Calculated properties

crystal, symmetry, system, theory, remark, defect formation energy [eV]
cubic Br6 Rb2 V1, Fm-3m, "neutral xenon at an interstitial site, pure-element reservoirs, 36-atom supercell", r2SCAN meta-GGA, doubtful: it includes the strain energy of another functional's geometry, 1.7
orthorhombic Mn1 Pd5, Amm2, "neutral vacant palladium site (site 3 of 3), supercell size: 36 atoms, chemical potential limit: Pd-rich", DFT (PBEsol), -, 1.6